First-principles data

According to DFT-PBEsol, chalcopyrite CdSiAs$_{2}$ has a volume of 23.7 Å³ per atom.
According to HSE06@PBE, Pb6W2O10Br3Cl in Amm2 (+2% uniaxial strain along [001], other dimensions held) has a calculated smallest direct gap of 3.931 eV.
According to DFT-PBEsol, trigonal Rh$_{3}$Si$_{2}$ in No. 164 has a volume of 13.7 Å³ per atom.
At the rev-vdW-DF2 level, α-PbO shows a lattice constant a of 4.033 Å, a lattice constant c of 5.039 Å, a density of 9.046 g/cm³, a mean distance to the nearest neighbour of 2.341 Å, a shortest distance from Pb to its first shell of neighbours of 2.341 Å and a longest distance from Pb to its first shell of neighbours of 2.341 Å. In experiments on PbO (P4/nmm), a = 3.98, c = 5.023 Å (α-PbO litharge, tetragonal) and the density is 9.3 g/cm³ (litharge (tetragonal)).
At the DFT-PBEsol level, orthorhombic CaZn$_{2}$ in No. 74 (3 GPa) shows a longest distance from Ca to its first shell of neighbours of 3.644 Å and a change in volume of -5.032 %.
According to MACE-MPA-0 (machine-learned potential), monoclinic HfV$_{2}$TiSi$_{8}$ in No. 8 (+0.5% equibiaxial strain in (001)) has a volume of 14.2 Å³ per atom.
At the SCAN level, monoclinic Al$_{13}$Os$_{4}$ in No. 12 shows a density of states within about 0.4 eV of the Fermi level of 0.235 states/eV per atom.
At the DFT (LDA) level, tetragonal Mn$_{3}$Co$_{3}$Si$_{2}$ in No. 115 shows a net moment of 1.12 μB per atom.